Computed values

Formula; Space group; Case; Theory; Remark; Result
GaB3NP3; Pm; -; LDA; -; calculated band gap 0.0 eV
Cr2Co3; I4/mmm; at 5 GPa; r2SCAN; -; DOS near EF (about ±0.2 eV) 0.947 states/eV per atom
vanadium tungsten silicide (VW₂Si₆); Immm, orthorhombic; ε_[100] = -0.8%, uniaxial; r2SCAN; -; "maximum first-shell V–neighbour separation r_max 2.571 Å; mean strain normal to the load axis 0.217 %"
hafnium tantalum titanium oxide (HfTa₂TiO₈); P2/m, monoclinic; -; r2SCAN+rVV10; -; "DOS near EF (about ±0.4 eV) 0.329 states/eV per atom; degree of spin polarisation around EF 73.92 %; largest local magnetic moment (spin contribution) 0.944 μ_B"
V-W-Fe compound V₆WFe; Amm2, orthorhombic; -; PBEsol; -; average volume per atom 13 Å^3/atom
CeAu2Ga2; I4/mmm; -; PBEsol; -; calculated band gap 0.0 eV
Ba-Pt compound Ba₄Pt; Pm3̄m, cubic; -; r2SCAN; -; ΔHf -0.4 eV atom⁻¹
rubidium silver sulfide (RbAg₃S₂); C2/m, monoclinic; -; SevenNet-0+D3(BJ) (machine-learned potential); -; ΔHf -0.4 eV atom⁻¹
scandium yttrium gallium arsenide (Sc₂Y₂GaAs₅); R3̄m, rhombohedral; -; r2SCAN; -; average volume per atom 22 Å^3/atom
molybdenum phosphide (MoP₂); Cmc2₁, orthorhombic; ε_[100] = -1.5%, uniaxial; r2SCAN; -; "maximum first-shell P–neighbour separation r_max 2.162 Å; mean strain normal to the load axis 0.321 %"
manganese titanium chloride (MnTiCl₆); R3̄, rhombohedral; sheared by +1.12% between the [112̄0] and [0001] axes; r2SCAN; -; "largest local magnetic moment (spin contribution) 4.475 μ_B; total energy per atom referenced to zero strain 0.231 meV per atom; τ 0.297 GPa"
SbBS; R3̄m, rhombohedral; -; LDA; doubtful: it includes the strain energy of another functional's geometry; ΔHf 0.4 eV atom⁻¹